Calculated properties

In4MgNi (I4/mcm, no. 140), (110) surface plane, no spin / DFT (r2SCAN) / surface energy γ 0.62 J m⁻²
Sb3Te6Y (R3m, no. 160), (10-17) surface plane / r²SCAN+rVV10 / surface energy γ 0.49 J m⁻²
ordered Mg1.5Cd1.5Rh (R3m, no. 160), (01-15) surface plane / DFT (r2SCAN) / surface energy γ 1.01 J m⁻²
Er2MgTe4 (Fd-3m, no. 227), (310) surface plane / r²SCAN+rVV10 / surface energy γ 0.64 J m⁻²